amorphous In-Ga oxide (In:Ga = 2:1), O atom (bonded to 3 In and 1 Ga; 2.84 Å from the defect) at an O vacancy holding two H (charge 0; as two H on metals; the missing O was bonded to 1 In and 2 Ga; nearest metals Ga at 2.0 Å, Ga at 2.1 Å, In at 2.4 Å, In at 2.9 Å and Ga at 3.6 Å)
functional: LAK on r2SCAN geometries
remark: such values missed their lab check; a learned potential made the glass
quadrupole coupling C_Q of ¹⁷O: 1.36 MHz

amorphous oxide of Ga and Zn in the atomic ratio 2:1, O atom (bonded to 3 Ga at 1.83 to 1.91 Å), pristine, quenched model 7
functional: HSE06 on r2SCAN geometries
remark: such values missed their lab check; a learned potential made the glass
quadrupole coupling C_Q of ¹⁷O: 5.95 MHz

amorphous InGaZnO4 (cooled at 3 K/ps), O atom (bonded to 1 In and 2 Ga; 2.91 Å from the defect) at an O vacancy holding one H (charge +1; as H on metal; the missing O was bonded to 1 In, 1 Ga and 1 Zn; nearest metals Ga at 1.9 Å, Zn at 1.9 Å, In at 2.2 Å, Ga at 3.5 Å and Ga at 3.5 Å)
functional: HSE06 on r2SCAN geometries
remark: such values missed their lab check; a learned potential made the glass
quadrupole coupling C_Q of ¹⁷O: 5.67 MHz

amorphous oxide with a metal composition of In:Ga:Zn = 1:4:1, O atom (bonded to 1 In and 2 Ga; to 3 Ga without the defect; 3.27 Å from the defect) at an O vacancy holding one H (charge -1; as H on metal; the missing O was bonded to 3 Ga; nearest metals Ga at 1.5 Å, Ga at 2.1 Å, Ga at 2.4 Å, Ga at 3.7 Å and Ga at 3.8 Å)
functional: HSE06 on r2SCAN geometries
remark: such values missed their lab check; a learned potential made the glass; metals trap two of the electrons, and in HSE06 such forms are almost never as stable as charge +1
quadrupole coupling C_Q of ¹⁷O: 5.68 MHz

amorphous oxide with a metal composition of In:Ga:Zn = 3:1:1, O atom (bonded to 1 In and 2 Zn; 2.91 Å from the defect) at an O vacancy (charge +2; the missing O was bonded to 3 In and 1 Zn; nearest metals Zn at 2.1 Å, In at 2.3 Å, In at 2.4 Å, In at 2.6 Å and Ga at 3.8 Å)
functional: LAK on r2SCAN geometries
remark: such values missed their lab check; a learned potential made the glass
quadrupole coupling C_Q of ¹⁷O: 4.12 MHz

amorphous oxide of In and Ga in the atomic ratio 1:5, O atom (bonded to 3 Ga; 3.69 Å from the defect) at an O vacancy holding one H (charge -1; as H on metal; the missing O was bonded to 1 In and 2 Ga; nearest metals Ga at 1.7 Å, In at 1.9 Å, Ga at 2.1 Å, Ga at 3.1 Å and Ga at 3.6 Å)
functional: LAK on r2SCAN geometries
remark: such values missed their lab check; a learned potential made the glass; metals trap two of the electrons, and in HSE06 such forms are almost never as stable as charge +1
quadrupole coupling C_Q of ¹⁷O: 4.59 MHz

amorphous In-Ga-Zn oxide (In:Ga:Zn = 5:1:6), O atom (bonded to 2 In and 2 Zn; 2.85 Å from the defect) (the lower in coupling of 2 such) at an O vacancy with one H 2.4 Å away (charge -1; as H on metal; the missing O was bonded to 1 In and 2 Zn; the metals nearest to the vacant site are Zn at 1.5 Å, Zn at 1.6 Å, In at 2.4 Å, Zn at 2.8 Å and Zn at 2.9 Å)
functional: HSE06 on r2SCAN geometries
remark: such values missed their lab check; a learned potential made the glass; it may ionize in a larger cell; metals trap two of the electrons, and in HSE06 such forms are almost never as stable as charge +1
quadrupole coupling C_Q of ¹⁷O: -3.57 MHz

amorphous oxide of In and Zn in the atomic ratio 1:5, O atom (bonded to 2 In and 2 Zn; 2.84 Å from the defect) at interstitial H (charge -1; as H on metal; nearest metals Zn at 1.7 Å, Zn at 1.7 Å, Zn at 2.6 Å, In at 2.6 Å and In at 3.3 Å)
functional: r²SCAN
remark: such values missed their lab check; a learned potential made the glass; usually not the lowest form at this charge
quadrupole coupling C_Q of ¹⁷O: -2.41 MHz
field-gradient asymmetry η: 0.63